We ran HSE06-D3(BJ)//r2SCAN+rVV10 on the etch step H(g) → H (on the site's own Si), with the surface's Si-Si parted (the first reaction of H• near the Si-Si back bond of (*Si)(*SiF)SiF2; once the site has reacted with 1 F2) on Si(110), with one F on each top Si atom (1.25 nm² cell) (remark: its k-points omit Γ, so the gap may be too wide) and found that its computed gap between the highest occupied and lowest unoccupied levels of the thin slab before reaction, including surface states is 2.45 eV, its vacuum-aligned HOMO level of the starting slab is -7.45 eV, its lowest unoccupied orbital energy of the initial slab on the absolute vacuum scale is -4.99 eV and its computed electronic gap of the thin slab model with surface-bound products, counting surface states is 1.40 eV.
When the etch step *GeF + HCl(g) → *GeF-Cl + H (on 1 O) (HCl splitting its H-Cl bond) on GeO2(110) (rutile) with a fluorinated surface of 5.6 terminal and 5.6 bridging F per square nanometre (1.07 nm² supercell) is calculated with HSE06-D3(BJ)//r2SCAN+rVV10 (remark: other bonds change too; sensitive to the slab's thickness), the computed E_gap (thin slab, incl. surface states, TS) is 3.87 eV.
When the etch step *Al + *NH + HF(g) + H2O(g) → *Al-F + *NH-H + H2O(g) (HF splitting its H-F bond over Al and NH, with H2O as the proton's relay) on AlN(10-10) with coadsorbed OH (one on each surface Al) and H (one on each surface N) (0.93 nm² supercell) is calculated with r2SCAN+rVV10 (remark: the surface is metastable, as it has a lower form), the computed gap between the highest occupied and lowest unoccupied levels of the thin slab before reaction, including surface states is 5.09 eV.
When the reaction Sb2(g) → Sb2* (adsorption of a growth species) on clean AlAs(001)-c(4×4)β (1.28 nm² surface cell) is calculated with HSE06-D3(BJ)//r2SCAN+rVV10 (remark: a bond of the slab itself opens; includes a rearrangement of the surface; its k-points omit Γ, so the gap may be too wide), the computed gap of the thin slab including surface states, with the molecule adsorbed is 1.40 eV, the E_HOMO (vs. vacuum) of the slab with the adsorbed molecule is -4.86 eV and the lowest unoccupied level of the slab with the molecule adsorbed, relative to vacuum is -3.46 eV.
When the etch step (*N)Si(OH)3 + H2O(g) + H2O(g) → *NH + H2O(g) + Si(OH)4(g) (H2O breaking the last Si-N back bond, with a second H2O as the proton's relay; once the site has reacted with 2 H2O) on β-Si3N4(0001) with 6.0 NH2 and 6.0 NH per nm² (1.50 nm² cell) is calculated with HSE06-D3(BJ)//r2SCAN+rVV10, the computed gap between the highest occupied and lowest unoccupied levels of the thin slab before reaction, including surface states is 4.47 eV, the vacuum-aligned HOMO level of the starting slab is -5.23 eV, the lowest unoccupied orbital energy of the initial slab on the absolute vacuum scale is -0.76 eV, the computed thin-slab band gap including surface states after the reaction step and removal of any gaseous product is 4.17 eV, the highest occupied orbital energy ε_HOMO of the slab relative to E_vac (post-step, any volatile product removed) is -4.90 eV and the lowest unoccupied energy level of the slab relative to vacuum after the reaction step and removal of any gaseous product is -0.73 eV.
When the etch step (*Ge)2(*GeF)GeF + Cl2(g) → (*Ge)2GeClF + *GeClF (Cl2 breaking the Ge-Ge dimer bond) on Ge(100)-(2×1):F with one F per dimer atom (1.28 nm² supercell) is calculated with HSE06-D3(BJ)//r2SCAN+rVV10 (remark: its k-points omit Γ, so the gap may be too wide), the computed gap between the highest occupied and lowest unoccupied levels of the thin slab before reaction, including surface states is 1.75 eV, the vacuum-aligned HOMO level of the starting slab is -7.59 eV, the lowest unoccupied orbital energy of the initial slab on the absolute vacuum scale is -5.84 eV and the computed electronic gap of the thin slab model with surface-bound products, counting surface states is 1.73 eV.
When the reaction O-WF5* + MeNH2 → O-WF4(NHMe)* + HF (co-reactant's ligand exchange; following O-H* + WF6 → O-WF5* + HF; the grafted W is bonded to one O of the surface) on (101)-oriented alpha-cristobalite SiO2 with a silanol number of 4.9 OH/nm2 (all single silanols) (1.63 nm² surface cell) is calculated with r2SCAN+rVV10, the computed gap between the highest occupied and lowest unoccupied levels of the unreacted thin slab (surface states included) is 3.35 eV and the computed thin-slab band gap including surface states after the reaction and removal of any gaseous product is 3.22 eV.
When the etch step (*AsH)(*Br)2GaBr → the surface without it + GaBr3(g) (GaBr3 leaving; once the site has reacted with 3 HBr) on clean GaAs(110) surface (1.35 nm² supercell) is calculated with HSE06-D3(BJ)//r2SCAN+rVV10 (remark: its k-points omit Γ, so the gap may be too wide), the computed gap between the highest occupied and lowest unoccupied levels of the thin slab before reaction, including surface states is 2.07 eV, the vacuum-aligned HOMO level of the starting slab is -6.11 eV, the lowest unoccupied orbital energy of the initial slab on the absolute vacuum scale is -4.04 eV, the computed thin-slab band gap including surface states after the reaction step and removal of any gaseous product is 2.06 eV, the highest occupied orbital energy ε_HOMO of the slab relative to E_vac (post-step, any volatile product removed) is -5.64 eV and the lowest unoccupied energy level of the slab relative to vacuum after the reaction step and removal of any gaseous product is -3.58 eV.
When the etch step CF4(g) → CF3 (on 1 Mg and 1 O) + F (on 1 Mg), with the surface's Mg-O parted (CF4 breaking its C-F bond) on bare MgO(100) (1.41 nm² cell) is calculated with r2SCAN+rVV10, the computed gap between the highest occupied and lowest unoccupied levels of the thin slab before reaction, including surface states is 4.07 eV, the computed E_gap (thin slab, incl. surface states, TS) is 3.43 eV and the computed electronic gap of the thin slab model with surface-bound products, counting surface states is 3.96 eV.
We ran HSE06-D3(BJ)//r2SCAN+rVV10 on the etch step Br2(g) → Br (on 1 Al) + Br (on 1 O), with the surface's O-Al formed (Br2 breaking its Br-Br bond) on bare α-Al2O3(0001) (1.37 nm² cell) and found that its computed gap between the highest occupied and lowest unoccupied levels of the thin slab before reaction, including surface states is 6.16 eV, its vacuum-aligned HOMO level of the starting slab is -7.44 eV, its lowest unoccupied orbital energy of the initial slab on the absolute vacuum scale is -1.28 eV and its computed electronic gap of the thin slab model with surface-bound products, counting surface states is 3.27 eV.
We ran HSE06-D3(BJ)//r2SCAN+rVV10 on a neutral C atom on Si's site in clean Si(001)-2×1, strained by +3.0% in its plane (2.51 nm² surface cell) (remark: a bare dimer is flat rather than buckled in some state; its electronic state is in doubt; its k-points omit Γ, so the gap may be too wide; on this stretched face a flat dimer may be lower) and found that its computed electronic gap of the slab model including surface states, with C in the sixth atomic layer is 0.62 eV, its highest occupied level of the slab (with C in the sixth atomic layer, relative to vacuum) is -5.34 eV, its lowest unoccupied level of the slab (with C in the sixth atomic layer, relative to vacuum) is -4.72 eV, its computed gap of the thin slab with its surface states (with C in the ninth atomic layer) is 0.62 eV, its highest occupied level of the slab (with C in the ninth atomic layer, relative to vacuum) is -5.34 eV and its lowest unoccupied level of the slab (with C in the ninth atomic layer, relative to vacuum) is -4.72 eV.
We ran HSE06-D3(BJ)//r2SCAN+rVV10 on the etch step *GaF + HF(g) → *GaF-F + H (on 1 O), where F is shared with Ga (HF splitting its H-F bond; once the site has reacted with 1 HF) on clean (010) face of beta-Ga2O3 (1.37 nm² supercell) (remark: the surface is metastable, as it has a lower form) and found that its computed gap between the highest occupied and lowest unoccupied levels of the thin slab before reaction, including surface states is 3.04 eV, its vacuum-aligned HOMO level of the starting slab is -7.33 eV and its lowest unoccupied orbital energy of the initial slab on the absolute vacuum scale is -4.30 eV.
We ran r2SCAN+rVV10 on the reaction Sb2(g) → Sb2* (adsorption of a growth species) on H/InP(001)-(2×2) (each dimer capped by a single H, 1.39 nm² supercell) (remark: its k-points omit Γ, so the gap may be too wide) and found that its computed slab band gap including surface states, before adsorption is 1.46 eV and its computed gap of the thin slab including surface states, with the molecule adsorbed is 0.93 eV.
We ran HSE06-D3(BJ)//r2SCAN+rVV10 on the reaction O-H* + TiCl4 → O-TiCl3* + HCl (first ligand exchange) on hydroxylated m-HfO2(001) surface with 7.6 nm⁻² of bridging OH (1.06 nm² surface cell) and found that its computed gap between the highest occupied and lowest unoccupied levels of the unreacted thin slab (surface states included) is 5.93 eV, its vacuum-referenced highest occupied level of the unreacted slab is -7.85 eV, its position of the initial slab's lowest empty electronic state relative to E_vac is -1.92 eV, its computed thin-slab band gap including surface states after the reaction and removal of any gaseous product is 4.72 eV, its highest occupied orbital energy E_HOMO of the reacted slab (vacuum level at zero, any gaseous product desorbed) is -8.67 eV and its slab LUMO energy relative to vacuum after the reaction step (any gaseous product removed) is -3.95 eV.
We ran HSE06-D3(BJ)//r2SCAN+rVV10 on the etch step *TiF + *O + HF(g) + HF(g) → *TiF-F + *O-H + HF(g), where F is shared with Ti (HF splitting its H-F bond over TiF and O, with a second HF as the proton's relay) on fluorinated anatase TiO2(101), with 5.2 terminal F and 5.2 bridging F per nm² (at a site with one Ti that starts bonded to O at 1.86, O at 1.93, O at 1.93, O at 1.96, O at 2.00 and F at 1.98 Å, 1.16 nm² cell) and found that its computed gap between the highest occupied and lowest unoccupied levels of the thin slab before reaction, including surface states is 4.07 eV, its vacuum-aligned HOMO level of the starting slab is -10.55 eV, its lowest unoccupied orbital energy of the initial slab on the absolute vacuum scale is -6.48 eV, its computed thin-slab band gap including surface states after the reaction step and removal of any gaseous product is 4.08 eV, its highest occupied orbital energy ε_HOMO of the slab relative to E_vac (post-step, any volatile product removed) is -10.43 eV and its lowest unoccupied energy level of the slab relative to vacuum after the reaction step and removal of any gaseous product is -6.35 eV.
We ran HSE06-D3(BJ)//r2SCAN+rVV10 on the etch step (*C)2(*CH)CH + CF3(g) → (*C)2(*CH)C• + CHF3(g) (CF3• taking H) on mono-H-terminated diamond(100)-(2×1) with one H per dimer atom (1.01 nm² supercell) (remark: its k-points omit Γ, so the gap may be too wide) and found that its computed gap between the highest occupied and lowest unoccupied levels of the thin slab before reaction, including surface states is 4.62 eV, its vacuum-aligned HOMO level of the starting slab is -5.11 eV, its lowest unoccupied orbital energy of the initial slab on the absolute vacuum scale is -0.49 eV, its computed E_gap (thin slab, incl. surface states, TS) is 2.56 eV, its computed thin-slab band gap including surface states after the reaction step and removal of any gaseous product is 3.32 eV and its highest occupied orbital energy ε_HOMO of the slab relative to E_vac (post-step, any volatile product removed) is -4.78 eV.
We ran r2SCAN+rVV10 on the etch step (*Ge)(*GeH)(*Si)Si(OH) + H2O(g) + H2O(g) → (*Ge)(*Si)Si(OH)2 + *GeH2 + H2O(g) (H2O breaking the Si-Ge dimer bond, with a second H2O as the proton's relay) on Si0.5Ge0.5(100)-(2×1), with one H on each dimer atom (at the Si that starts bonded to O at 1.66, Si at 2.36, Ge at 2.40 and Ge at 2.46 Å, whose 2.46 Å bond breaks, 1.22 nm² cell) (remark: its k-points omit Γ, so the gap may be too wide; one random arrangement of the alloy) and found that its computed gap between the highest occupied and lowest unoccupied levels of the thin slab before reaction, including surface states is 1.63 eV and its computed thin-slab band gap including surface states after the reaction step and removal of any gaseous product is 1.71 eV.
When the reaction O-AlMe(OiPr)* + H2O → O-Al(OH)(OiPr)* + CH4 (co-reactant's ligand exchange; following O-H* + AlMe2(OiPr) → O-AlMe(OiPr)* + CH4; the grafted Al is bonded to two O of the surface) on hydroxylated monoclinic ZrO2(-111), with 4.5 bridging OH per nm² (1.33 nm² cell) is calculated with HSE06-D3(BJ)//r2SCAN+rVV10, the computed gap between the highest occupied and lowest unoccupied levels of the unreacted thin slab (surface states included) is 5.49 eV, the vacuum-referenced highest occupied level of the unreacted slab is -7.16 eV, the position of the initial slab's lowest empty electronic state relative to E_vac is -1.67 eV, the computed energy gap of the thin slab including surface states at the reaction's saddle point is 5.53 eV, the computed thin-slab band gap including surface states after the reaction and removal of any gaseous product is 5.53 eV and the highest occupied orbital energy E_HOMO of the reacted slab (vacuum level at zero, any gaseous product desorbed) is -6.88 eV.